First-principles data

Calculations on the elementary step Si2H6_ad → 2 SiH3_ad on Mo(110) with a Cl precoverage of 5.3 × 10¹⁴ atoms/cm² (slab area 1.12 × 10⁻¹⁴ cm² per cell) with RPBE//rev-vdW-DF2 (remark: an adsorbate has partly split; it may split as it lands; the layer rearranges into a higher form than its reference, and a lower one may exist) yield an energy barrier for the surface reaction from the adsorbed initial state of 0.45 eV.
With r2SCAN+rVV10//rev-vdW-DF2, we obtain for SiH3N(C(CH3)(NCH3))(CH3)* → SiH2N(C(CH3)(NCH3))(CH3)* + H* on the Ru(10-15) surface (remark: the same calculation in rev-vdW-DF2 missed its lab check; it probably has a faster way to split) an energy barrier for the surface reaction from the adsorbed initial state of 0.04 eV and a transition-state energy relative to the gas-phase reactant of -5.23 eV.